1. AlVO4 (Cmcm): r2SCAN+rVV10 magnetization M 0.00 μB per atom
2. TlTe2 (#139): r2SCAN+rVV10 transport spin polarization (negative if minority spins dominate) 0.0 %, rms electron velocity at the Fermi level 14.25 10⁵ m/s, lowest Drude plasma frequency in any crystal direction 0.45 eV, ρλ 16.6 10⁻¹⁶ Ω m², resistivity times electron mean free path along the axis where the product is smallest 11.1 10⁻¹⁶ Ω m², ρλ along the worst axis 893.8 10⁻¹⁶ Ω m²